First-principles data

amorphous phase of InGaZnO₄ (270 K/ps quench), O atom (bonded to 1 In, 1 Ga and 1 Zn at 1.82 to 2.21 Å), quenched structure 6, no defects by LAK on r2SCAN geometries (remark: such values missed their lab check; a learned potential made the glass) -> quadrupole coupling C_Q of ¹⁷O 5.10 MHz
α-cristobalite SiO2(101) with 4.9 single silanols per nm², etch step (*NH)(*O)2SiF + H(g) → (*O)2SiHF + *NH• (H• breaking the Si-N back bond, from the Si side; NH in place of one of the site's O neighbours), 1.63 nm² cell by ωB97M-V//r2SCAN+rVV10 with a CCSD(T) cluster correction (remark: not checked against measurements; the product is barely a minimum) -> reaction energy (from the separated reactants to the product) 1.71 eV